DFT results

With GGA-PBE, we obtain for B20 MnSi (-0.5% isotropic strain within the (001) plane) a total magnetic moment per atom of 0.47 Bohr magnetons per atom. When unstrained MnSi (P213) is measured, the saturation moment per atom is 0.2 μB (magnetization measurement). With PW91, we obtain for tetragonal KAuMnS₂ (potassium gold manganese sulfide) in I4̄m2, no. 119 (remark: not the ground state) a total magnetic moment per atom of 1.00 Bohr magnetons per atom. With r2SCAN+rVV10, we obtain for VReTe4 in P-6m2 (at 0.5 GPa) a total magnetic moment per atom of 0.32 Bohr magnetons per atom. Calculations on tetragonal Ba₂MnFeO₆ (barium manganese iron oxide) in P4/mmm, no. 123 with GGA-PBEsol yield a total magnetic moment per atom of 0.67 Bohr magnetons per atom. With LDA+U, we obtain for Li2NiMn3O8 in R-3m (+1% biaxial strain in the (0001) plane, other dimensions held) (remark: not the ground state) a total magnetic moment per atom of 0.79 Bohr magnetons per atom. Experimentally, unstrained LiNi0.5Mn1.5O4 (alloy, spinel) has a saturation moment per atom of 0.469 μB (4.2 K). Calculations on D03 Cr3Al in Fm-3m with WC (remark: doubtful) yield a total magnetic moment per atom of 0.72 Bohr magnetons per atom. Calculations on a sheet of CrSBr (-2.4% uniaxial strain in its plane, at right angles to a shortest lattice vector) with WC yield a total magnetic moment per atom of 1.00 Bohr magnetons per atom. Calculations on diaboleite (H₄Pb₂CuO₄Cl₂) (-1% isotropic strain within the (001) plane) with GGA-PBEsol (remark: doubtful) yield a total magnetic moment per atom of 0.08 Bohr magnetons per atom.